Calculated properties

formula	case	method	remark	mean length of the stretching bonds [Å]
amorphous SiO2 with 4.1 OH/nm²	band of the Mo-O stretch of O bonded to Mo (one mode per cell) at the reacting site after the step O-H* + O-MoOCl3* → (O)2MoOCl2* + HCl (earlier: MoOCl4 binds at O-H and loses Cl as HCl), simulation cell of 1.5 nm²	PBEsol	one small patch, and a learned potential made the glass; another conformer than in r2SCAN+rVV10; the product may have lower forms	1.663